Calculated properties

With r²SCAN+rVV10//rev-vdW-DF2, we obtain for the elementary step BH3* ⟶ BH2* + H* on an Ir(211) surface precovered with hexafluoroacetylacetonate at 1.6 nm⁻² (1.82 nm² cell, hfac: hexafluoroacetylacetonate) (remark: the same calculation in rev-vdW-DF2 missed its lab check on clean surfaces' barriers; no saddle, as the path falls straight to the products; a reactant or product has no intact minimum; further bonds break past the saddle) a top of the proposed energy profile, with the gas-phase reactant as the zero of energy of -3.17 eV.
With r²SCAN+rVV10//rev-vdW-DF2, we obtain for the reaction Sc(MeCp)3* → Sc(MeCp)2* + (MeCp)* on Al/Sc-terminated Al3Sc(111) precovered with 6.9 H per nm² (2.03 nm² cell) (remark: the same calculation in rev-vdW-DF2 missed its lab check on clean surfaces' barriers; the barrier may be too high, as the path starts above the reactants' lowest state; the surface itself rearranges; the search may have missed a lower arrangement of the layer; any barrier to entering the layer is left out; no saddle was found on the path) a top of the proposed energy profile, with the gas-phase reactant as the zero of energy of -0.60 eV.
With optB88-vdW//rev-vdW-DF2, we obtain for the formation of Al(CH3)2* and H* from AlH(CH3)2* on the Al/Ir-terminated IrAl(110) slab with PF3 preadsorbed at a surface density of 2.9 nm⁻² (1.02 nm² cell) (remark: the same calculation in rev-vdW-DF2 missed its lab check on clean surfaces' barriers; no saddle, as the path falls straight to the products) a top of the proposed energy profile, with the gas-phase reactant as the zero of energy of -2.49 eV.
With optB88-vdW//rev-vdW-DF2, we obtain for the HCl* to Cl* + H* step over Si-terminated NbSi2(10-12) pre-covered by O at 13.7 per nm² (1.53 nm² cell) (remark: the same calculation in rev-vdW-DF2 missed its lab check on clean surfaces' barriers; the layer has a lower arrangement that the search missed; the surface itself rearranges; counts from the reactant's rearranged layer; the top may be too high, as its layer is in a higher form than the reactant's; may include a further rebuilding of the surface; a lower path, on which other bonds change too, may exist; any barrier to entering the layer is left out; no saddle, as the path falls straight to the products) a top of the proposed energy profile, with the gas-phase reactant as the zero of energy of -0.27 eV.
Calculations on the reaction Al(CH3)2Cl* → Al(CH3)2* + Cl* on Al/Co-terminated CoAl(110) precovered with 6.6 Cl per nm² (0.91 nm² cell) with rev-vdW-DF2 (remark: this method missed its lab check on clean surfaces' barriers; the program warned about an electronic state; the layer rearranges into a higher form than its reference, and a lower one may exist; any barrier to entering the layer is left out; no saddle, and the path may rise further) yield a top of the proposed energy profile, with the gas-phase reactant as the zero of energy of 0.15 eV.
Calculations on the reaction Co(tmeda)Cl2* → Co(tmeda)Cl* + Cl* on Si-terminated CoSi2(111) precovered with 16.1 Si per nm² (1.49 nm² cell, tmeda: tetramethylethylenediamine) with RPBE//rev-vdW-DF2 (remark: no saddle, as the path falls straight to the products; a reactant or product has no intact minimum) yield a top of the proposed energy profile, with the gas-phase reactant as the zero of energy of -0.08 eV.
With RPBE//rev-vdW-DF2, we obtain for the reaction Co(tmeda)Cl2* → CoCl2* + tmeda* on Co/Si-terminated CoSi(100) precovered with 5.1 CH3 per nm² (1.56 nm² cell, tmeda: tetramethylethylenediamine) (remark: no saddle was found on the path; the top lies below the separated reactants or products) a top of the proposed energy profile, with the gas-phase reactant as the zero of energy of 0.34 eV.
With RPBE//rev-vdW-DF2, we obtain for the decomposition of Ni(PF3)4* to Ni(PF3)3* + PF3* on N(CH3)2-covered Ni/Si-terminated NiSi(111) at 2.6 N(CH3)2/nm² (1.54 nm² cell) (remark: no saddle was found on the path) a top of the proposed energy profile, with the gas-phase reactant as the zero of energy of 1.94 eV.